Computed values

- MnCr3Hf2 (space group R-3m): AM05 formation energy -0.2 eV per atom
- AlCuV (space group P4/nmm): MACE-MPA-0 (machine-learned potential) lowest optical phonon at the zone centre (negative if imaginary) 124.0 cm⁻¹
- GaCd2CuTe4 (space group I-4): DFT-LDA formation energy -0.3 eV per atom
- Ga2AuAgBa (space group Imm2): r2SCAN+SOC formation energy -0.5 eV per atom
- Ta2WCo (space group Fm-3m), on the lattice of Ta2WRu: r2SCAN meta-GGA magnetic moment 0.3 μB per atom
- Pb6SSe5 (space group C2/m): PET-OMAD-S (machine-learned potential) shear modulus (Hill average) 22.52 GPa, Young's modulus (Hill average) 58.43 GPa, Poisson's ratio (Hill average) 0.297, longitudinal speed of sound in a polycrystal 3.075 km/s, transverse speed of sound in a polycrystal 1.651 km/s, elastic Debye temperature 180.8 K
- La2Au (space group P-3m1): SCAN volume 35 Å³ per atom
- Cd3Mg2S4Te (space group R3m): r2SCAN meta-GGA (remark: without LO-TO splitting) highest zone-center phonon 378 cm⁻¹
- AuV2C (space group R3m): r2SCAN meta-GGA resistivity from phonons at 300 K (in the basal plane) 25.45 μΩ cm, resistivity from phonons at 300 K (along c) 31.95 μΩ cm, electron-phonon coupling constant λ 0.385, electrons' mean free path at 300 K 4.974 nm
- Zr3Ir6FeCo2 (space group C2/m): r2SCAN meta-GGA (remark: not the ground state; doubtful: it relaxed to a cell whose proportions differ from the given one's by over 8%) density of states within about 0.4 eV of the Fermi level 0.592 states/eV per atom, spin polarisation near the Fermi level -32.08 %, shear modulus (Hill average) 98.85 GPa, Young's modulus (Hill average) 258.9 GPa, highest zone-centre vibration of the computed cell 261.1 cm⁻¹, largest spin moment on one atom 3.308 μB
- TiCl2 (space group R3m): r2SCAN+rVV10 calculated smallest direct gap 1.112 eV
- NbGaBa2O6 (space group Fm-3m): DFT (PBEsol) (remark: without LO-TO splitting) highest zone-center phonon 767 cm⁻¹